Computed values

Task: estimate the r²SCAN result for monoclinic Sc8IrPd2 (C2/m).
Answer: interband imaginary permittivity ε″ at 0.5 eV 52, interband imaginary permittivity ε″ at 0.75 eV 37, interband imaginary permittivity ε″ at 1 eV 27, interband imaginary permittivity ε″ at 1.25 eV 25, interband imaginary permittivity ε″ at 1.5 eV 22 and interband imaginary permittivity ε″ at 2 eV 16

Q: What does r²SCAN give for hexagonal Zr2Ni12P7 (P-6)?
A: The n(Zr 4d) per atom summed over filled states is 3.3, the Zr 4d-band center vs. EF (occupied states) is -3.23 eV, the n(Ni 3d) per atom summed over filled states is 8.8, the Ni 3d-band center vs. EF (occupied states) is -2.61 eV, the n(P 3p) per atom summed over filled states is 3.8 and the P 3p-band center vs. EF (occupied states) is -5.73 eV.

Task: estimate the r²SCAN+rVV10 result for rhombohedral ordered Bi2Te1.5S1.5 (R3m).
Answer: n(Bi 6s) per atom summed over filled states 2.0, occupied Bi 6s band centre relative to the VBM -10.49 eV, n(Bi 6p) per atom summed over filled states 2.4, n(Te 5s) per atom summed over filled states 1.9, occupied Te 5s band centre relative to the VBM -10.54 eV and n(Te 5p) per atom summed over filled states 4.3

Task: estimate the r²SCAN result for tetragonal ordered BaGa2.5Al1.5 (P-4m2).
Answer: electronic density of states at the Fermi level N(EF) 0.23 per eV per atom